## Ba$_2$Pd$_3$PtAs$_4$ (space group No. 115)
r2SCAN results
N(E$_F$) with SOC: 0.55 per eV per atom

## CsPb$_2$NpCl$_8$ (space group No. 2)
r²SCAN+rVV10 shifted to the HSE06 gap results
n(0): 1.86
ε$_∞$: 3.45
real part of the complex refractive index at 589 nm: 1.91
static electronic birefringence: 0.091
Δn at 589 nm: 0.107
Abbe's number: 20

## Y2Ni3AuGe4 (space group P-4m2)
r2SCAN results
per-atom electron population of the occupied Ge(4s) states: 1.4
E$_F$-referenced center of mass of the occupied Ge 4s partial DOS: -9.30 eV
per-atom electron population of the occupied Ge(4p) states: 3.1
E$_F$-referenced center of mass of the occupied Ge 4p partial DOS: -3.67 eV

## CuGaTeS (space group No. 24)
r2SCAN results
C44: 42.3 GPa
C55: 40.1 GPa
C66: 45.7 GPa

## Y2Rh2Pd (space group P4/mbm)
r2SCAN results
Y 4d contribution to N(E$_F$) in states per eV per Y atom: 0.22
Rh 4d contribution to N(E$_F$) in states per eV per Rh atom: 0.37
Pd 4d contribution to N(E$_F$) in states per eV per Pd atom: 0.25

## KNaGa$_2$Cl$_8$ (space group No. 148)
r²SCAN+rVV10 results
per-atom electron population of the occupied K(3p) states: 6.0
potassium 3p band centre (filled states only, valence band top at zero): -11.40 eV
per-atom electron population of the occupied Ga(4s) states: 0.8
gallium 4s band centre (filled states only, valence band top at zero): -7.40 eV
per-atom electron population of the occupied Ga(4p) states: 1.5
per-atom electron population of the occupied Cl(3p) states: 5.5

## Cu$_3$(TeO$_3$)Cl$_3$ (space group No. 2)
r2SCAN results
atomic volume: 17.6 Å3/atom

## BaMnFeP$_2$ (space group No. 119)
r2SCAN results
enthalpy of formation: -0.88 eV atom⁻¹

## C$_4$H$_{14}$F$_6$N$_8$S$_2$Si (space group No. 2)
r²SCAN+rVV10 results
conduction-band effective mass at 6° from the c axis: 1.2 m₀
m$_e$* at 8° from [1$\bar{1}$0]: 3.5 m₀
m$_e$* at 8° from [110]: 49 m₀

## Ba3Hf2S7 (space group Cmmm)
r²SCAN+rVV10 results
m$_{dh}$*: 5.5 m₀
hole effective density of states (Nv) at 300 K: 3.2e+20 cm^-3
VB1–VB2 splitting: 0.10 eV

## Ca$_2$YNbO$_6$ (space group No. 7)
r²SCAN with spin–orbit coupling results
VB spin splitting: 0.00 meV
conduction-band spin splitting Δ$_c$: 18 meV
conduction band spin splitting parameter α$_c$: 0.29 eV Å

## Rb$_2$NaInAs$_2$ (space group No. 72)
r²SCAN+rVV10 results
m*$_h$,a: 0.52 m₀
hole effective mass along the c axis: 1.5 m₀
b-axis hole effective mass: 8.1 m₀

## YCoGa$_6$ (space group No. 123)
r2SCAN results
ρλ along the worst axis: 19.3 ×10⁻¹⁶ Ω m²

## CsBa(O$_2$)$_2$ (space group No. 141)
HSE06 results
theoretical band gap in one spin channel: 5.60 eV

## ZnO (space group No. 156)
r2SCAN results
shortest Zn–O bond length: 1.97 Å

## Nb6MoSn (space group Pm-3)
r2SCAN results
Nb 4d contribution to N(E$_F$) in states per eV per Nb atom: 0.62
Mo 4d contribution to N(E$_F$) in states per eV per Mo atom: 0.64
Sn 5s contribution to N(E$_F$) in states per eV per Sn atom: 0.018
Sn 5p contribution to N(E$_F$) in states per eV per Sn atom: 0.078